Task: estimate the GGA-PBEsol result for a N substitutional on O (site 1 of 3) in SrRuP2O8 in No. 12 (3.12% N).
Answer: density of electronic states g(E) within roughly 0.4 eV on either side of the Fermi level 0.239 states/eV per atom, spin polarisation of the electronic states near the Fermi level -50.89 %, M_tot per cell 6.972 μB and maximum local spin moment 1.167 μB